Simulation summary

formula  space group  case  theory  result
CaLaPdZn2  Imm2  under biaxial strain of +2.4% in the (100) plane, other dimensions fixed  AM05  electronic density of states near the Fermi level (within about 0.2 eV) 0.724 states/eV per atom
HfMoGe2  R-3m  -  r²SCAN  electronic density of states near the Fermi level (within about 0.2 eV) 0.537 states/eV per atom; ⟨v_F⟩ 3.169 10⁵ m/s; Drude plasma energy ħω_p averaged over directions 3.120 eV; Drude plasma frequency for light polarized in the basal plane 3.443 eV; Drude ħω_p (c-axis component) 2.344 eV; (ρλ)_avg over directions 19.68 10⁻¹⁶ Ω m²
TiWAl  Fmm2  -  vdW-DF  electronic density of states near the Fermi level (within about 0.2 eV) 0.833 states/eV per atom
C15 NbCo2  -  +3% [111] uniaxial strain, lateral dimensions fixed  r²SCAN-L  electronic density of states near the Fermi level (within about 0.2 eV) 1.663 states/eV per atom; ΔE vs. the undeformed cell 12.86 meV atom⁻¹; longitudinal stress in uniaxial tension (+) or compression (−) 11.27 GPa
TiNbPtAl3  Amm2  -  r²SCAN  electronic density of states near the Fermi level (within about 0.2 eV) 0.523 states/eV per atom
LuPt  Cmcm  -  HSE  electronic density of states near the Fermi level (within about 0.2 eV) 0.501 states/eV per atom; ⟨v_F⟩ 6.279 10⁵ m/s
Mg4TaO5  I4/m  -  GGA-PBEsol  electronic density of states near the Fermi level (within about 0.2 eV) 0.509 states/eV per atom
VW3CN3  P-6m2  -  WC  electronic density of states near the Fermi level (within about 0.2 eV) 0.435 states/eV per atom
ScPt6Zn  P4/mmm  -  r²SCAN  electronic density of states near the Fermi level (within about 0.2 eV) 0.734 states/eV per atom
Ag3CuPd2Sn2  Amm2  -  MS-PBEl  electronic density of states near the Fermi level (within about 0.2 eV) 0.347 states/eV per atom
Sc3CuGaAl2Ge2  Amm2  -  LDA (VWN)  electronic density of states near the Fermi level (within about 0.2 eV) 0.519 states/eV per atom
Rh  P63/mmc  ε_biax = -1% in the (0001) plane  HSE03  electronic density of states near the Fermi level (within about 0.2 eV) 1.169 states/eV per atom; ⟨v_F⟩ 4.538 10⁵ m/s
Ba2RuRhGe2  P-4m2  +1% [100] uniaxial strain, lateral dimensions fixed  HSE  electronic density of states near the Fermi level (within about 0.2 eV) 0.709 states/eV per atom; ΔE vs. the undeformed cell 1.085 meV atom⁻¹; longitudinal stress in uniaxial tension (+) or compression (−) 1.148 GPa
Mo3TiC4  Cmmm  -  optB86b-vdW  electronic density of states near the Fermi level (within about 0.2 eV) 0.516 states/eV per atom
MnRuNiAl  F-43m  +2.25% [001] uniaxial strain, lateral dimensions fixed  r²SCAN  electronic density of states near the Fermi level (within about 0.2 eV) 0.403 states/eV per atom; ⟨v_F⟩ 2.097 10⁵ m/s; spin polarization near E_F 71.37 %; maximum spin magnetic moment on a single atom 3.536 μ_B; ΔE vs. the undeformed cell 5.535 meV atom⁻¹; longitudinal stress in uniaxial tension (+) or compression (−) 5.939 GPa
Au2InAl3  P-4m2  -  DFT-LDA  electronic density of states near the Fermi level (within about 0.2 eV) 0.284 states/eV per atom